compound & symmetry & system & method & result \\
\hline
Nb$_{2}$Se$_{5}$ & #139 & at a pressure of 2 GPa & PBE & N(E) within ~0.2 eV of E$_{F}$ 0.517 states/eV per atom \\
ordered In$_{0.75}$Al$_{0.25}$Sb & #8 & - & r2SCAN & minimum distance from Sb to its nearest neighbors 2.681 Å; first-shell Sb bond distance (max.) 2.858 Å \\
BaCrSTe & Pmm2 & - & PBEsol & b lattice parameter 5.137 Å; unit-cell parameter c 9.666 Å; theoretical density 5.216 g cm⁻³; mean nearest-neighbour distance 2.670 Å \\
SnSiC2 & P63mc & +1.5% shear strain between [1-100] and [0001] & PBE & calculated minimum direct band gap 2.082 eV \\